## unsupported (100) nanosheet comprising 8 cationic layers of t-HfO2 (P42/nmc), NH3 adsorbed on both surfaces at 1 per 37 Å² each, indexed to lattice parameters 3.6, 3.6 and 5.2 Å
r2SCAN+rVV10 results
remark: the same calculation in HSE06 missed its lab check; it may have no barrier to the lower form; sensitive to the arrangement of H; only metastable; the k-mesh can miss a band edge
ionization energy (IE) from the bulk VBM to the mean vacuum level of the two faces: 6.28 eV